Computed values

FeCo2Si (Fm-3m), +1% biaxial strain in the (001) plane by PBEsol → mass per unit volume 7.724 g/cm3, mean distance to the closest neighbouring atom 2.416 angstrom, shortest Si–neighbor distance in the first coordination shell 2.416 angstrom, maximum first-shell bond length around silicon 2.416 angstrom, relative change in the (001) interplanar spacing -1.335 %
hexagonal HfB2 by PBE → mass per unit volume 11.14 g/cm3, mean distance to the closest neighbouring atom 2.049 angstrom, cell length a 3.143 angstrom, c lattice constant 3.487 angstrom, ⟨d⟩ from the Hf site to its 12 NNs 2.516 angstrom [measured: density 11.2 g/cm³ (ceramic, bulk density), a = 3.141, c = 3.47 Å (ZrB2 type, hexagonal, X-ray diffraction)]
InP, biaxially strained by +2% in the (001) plane by PBE → mass per unit volume 4.481 g/cm3, mean distance to the closest neighbouring atom 2.599 angstrom, shortest P–neighbor distance in the first coordination shell 2.599 angstrom, maximum first-shell bond length around phosphorus 2.599 angstrom, relative change in the (001) interplanar spacing -2.136 % [measured: unstrained InP (F-43m): density 4.79 g/cm³ (theoretical density)]
Co (Fm-3m, no. 225), biaxially strained by -2.4% in the (001) plane by PBE → mass per unit volume 9.100 g/cm3, mean distance to the closest neighbouring atom 2.435 angstrom, shortest Co–neighbor distance in the first coordination shell 2.435 angstrom, maximum first-shell bond length around cobalt 2.501 angstrom, relative change in the (001) interplanar spacing 2.800 % [measured: unstrained Co (β, fcc (A1), Fm-3m): density 8.7 g/cm³ (291 K)]
B5As2Sb3 (R3m) by PBE → mass per unit volume 5.675 g/cm3, mean distance to the closest neighbouring atom 2.168 angstrom, cell length a 3.612 angstrom, c lattice constant 44.21 angstrom, ⟨d⟩ from the B site to its 4 NNs 2.212 angstrom
VMoSi4 (Cmmm, no. 65) by PBEsol → mass per unit volume 5.551 g/cm3, mean distance to the closest neighbouring atom 2.561 angstrom, cell length a 4.466 angstrom, lattice parameter b 7.789 angstrom, c lattice constant 4.459 angstrom, ⟨d⟩ from the V site to its 10 NNs 2.579 angstrom
Ga3PAs2 (Imm2, no. 44) by PBE → mass per unit volume 4.754 g/cm3, mean distance to the closest neighbouring atom 2.421 angstrom, cell length a 4.005 angstrom, lattice parameter b 12.01 angstrom, c lattice constant 5.663 angstrom, ⟨d⟩ from the As site to its 4 NNs 2.479 angstrom
WVN2 (C2/c, no. 15) by PBEsol → mass per unit volume 11.80 g/cm3, mean distance to the closest neighbouring atom 2.101 angstrom, cell length a 5.556 angstrom, lattice parameter b 9.636 angstrom, c lattice constant 5.524 angstrom, ∠(a, c) of the conventional cell 90.09 °
Ga6InSb7 (R3m, no. 160) by PBE → mass per unit volume 5.309 g/cm3, mean distance to the closest neighbouring atom 2.702 angstrom, cell length a 4.439 angstrom, c lattice constant 76.18 angstrom, ⟨d⟩ from the In site to its 4 NNs 2.809 angstrom
HfTaW4 (F-43m, no. 216) by PBE → mass per unit volume 16.86 g/cm3, mean distance to the closest neighbouring atom 2.824 angstrom, cell length a 7.555 angstrom, ⟨d⟩ from the Ta site to its 16 NNs 3.167 angstrom
GeSiO4 (P21) by PBE → mass per unit volume 2.947 g/cm3, mean distance to the closest neighbouring atom 1.673 angstrom, cell length a 5.079 angstrom, lattice parameter b 5.116 angstrom, c lattice constant 7.144 angstrom, ∠(a, c) of the conventional cell 90.28 °
Ni2AgAl2 (R-3m) by PBEsol → mass per unit volume 6.925 g/cm3, mean distance to the closest neighbouring atom 2.486 angstrom, cell length a 2.754 angstrom, ⟨d⟩ from the Ni site to its 12 NNs 2.603 angstrom
Na2Cd3Se4 (P-43m, no. 215) by PBEsol → mass per unit volume 4.646 g/cm3, mean distance to the closest neighbouring atom 2.706 angstrom, cell length a 6.299 angstrom, ⟨d⟩ from the Se site to its 5 NNs 2.720 angstrom
InGaN2 (Pna21, no. 33) by PBE → mass per unit volume 6.416 g/cm3, mean distance to the closest neighbouring atom 2.020 angstrom, cell length a 5.865 angstrom, lattice parameter b 6.810 angstrom, c lattice constant 5.509 angstrom, min. NN distance for Ga 1.965 angstrom
CdSO4 (I-4, no. 82) by PBEsol → mass per unit volume 3.250 g/cm3, mean distance to the closest neighbouring atom 1.601 angstrom, cell length a 5.288 angstrom, ⟨d⟩ from the Cd site to its 4 NNs 2.168 angstrom [measured: CdSO4 (Pmn21): density 4.691 g/cm³ (given as specific gravity)]
W2ReO9 (Cmmm) by PBE → mass per unit volume 6.923 g/cm3, mean distance to the closest neighbouring atom 1.901 angstrom, cell length a 5.406 angstrom, lattice parameter b 16.21 angstrom, c lattice constant 3.820 angstrom, ⟨d⟩ from the Re site to its 6 NNs 1.896 angstrom
Mo2WN3 (Cmc21, no. 36) by PBEsol → mass per unit volume 11.76 g/cm3, mean distance to the closest neighbouring atom 2.153 angstrom, cell length a 2.831 angstrom, lattice parameter b 14.68 angstrom, c lattice constant 5.677 angstrom, ⟨d⟩ from the W site to its 6 NNs 2.155 angstrom
MgPbSe2 (R3m, no. 160) by PBEsol → mass per unit volume 5.116 g/cm3, mean distance to the closest neighbouring atom 2.660 angstrom, cell length a 4.265 angstrom, c lattice constant 24.07 angstrom, ⟨d⟩ from the Pb site to its 4 NNs 2.941 angstrom
LuNbO4 (P-4m2, no. 115) by PBEsol → mass per unit volume 8.467 g/cm3, mean distance to the closest neighbouring atom 2.059 angstrom, cell length a 3.526 angstrom
WReO6 (P4/mmm, no. 123) by PBEsol → mass per unit volume 7.122 g/cm3, mean distance to the closest neighbouring atom 1.884 angstrom
Ru2PtNi2Si10 (R3m, no. 160) by r2SCAN → mass per unit volume 6.143 g/cm3, mean distance to the closest neighbouring atom 2.369 angstrom, cell length a 3.894 angstrom, c lattice constant 49.12 angstrom, ⟨d⟩ from the Pt site to its 8 NNs 2.482 angstrom
AlGa3As4 (Cm, no. 8), Cm configuration, 46% heteroatomic pairs by LDA → mass per unit volume 4.981 g/cm3, mean distance to the closest neighbouring atom 2.435 angstrom, cell length a 13.09 angstrom, lattice parameter b 7.940 angstrom, c lattice constant 9.492 angstrom, ∠(a, c) of the conventional cell 133.6 °
Ag2PdBr4 (P4/mmm, no. 123) by PBEsol → mass per unit volume 6.133 g/cm3, mean distance to the closest neighbouring atom 2.593 angstrom, cell length a 6.947 angstrom, c lattice constant 3.601 angstrom, ⟨d⟩ from the Ag site to its 8 NNs 3.046 angstrom
FeNi3Si2 (P-3m1, no. 164) by PBE → mass per unit volume 7.277 g/cm3, mean distance to the closest neighbouring atom 2.341 angstrom, cell length a 3.895 angstrom, c lattice constant 5.004 angstrom, ⟨d⟩ from the Fe site to its 14 NNs 2.561 angstrom